Calculated properties

## AuRhO2 [R-3m]
SevenNet-l3i5 (machine-learned potential) results
remark: without LO-TO splitting
top optical phonon: 679 cm⁻¹